the wet-etch step cleaving the Ge-H bond of Ge(GeH3)3-H (Ge cluster model) with OH⁻ and N(CH3)4⁺ in water (3 further explicit waters, etchant at 1 mol/L, its parts already together, an alternative to the lowest path found, direct path with no adduct) was studied in r²SCAN-D4/SMD//B3LYP-D4 (remark: this method missed its lab check; ωB97M-V's barriers for Ge and SiGe are far above those from measured etch rates), where its largest free energy barrier at 25 °C measured from the reactants or any preceding minimum equals 112.3 kJ/mol.
Al-N bond breaking by HF(aq) in AlN modeled as an AlF2(H2O)-NHAl(OH)2(H2O) cluster (3 further explicit waters, etchant at 1 mol/L, a path on which the metal first binds the new group) was studied in ωB97M-V/SMD//B3LYP-D4 (remark: this method missed its lab check; the metal has fewer neighbors than in many solids, so may react far more easily than its film; the metal may hold too few waters; ωB97M-V's barriers on metals are below measured ones; forms with a further bridge, which can be much lower, were left out), where its largest free energy barrier at 25 °C measured from the reactants or any preceding minimum equals 46.9 kJ/mol and its log₁₀(k_TST/s⁻¹) per bond (25 °C, [etchant] = 1 M) equals 4.6.